With rev-vdW-DF2, we obtain for SiHI2 adsorbed on Si-terminated tetragonal MoSi2(112) precovered with 3.6 (Cp) per nm² (1.65 nm² cell) (remark: the layer rearranges into a higher form than its reference, and a lower one may exist; the search may have missed a lower arrangement of the layer) a shortest bond from adsorbate I to surface Si of 3.00 Å, a shortest bond from adsorbate Si to surface Si of 2.43 Å, a longest I-Si bond length within the adsorbate of 2.55 Å and a Si-H bond length within the adsorbate of 1.50 Å.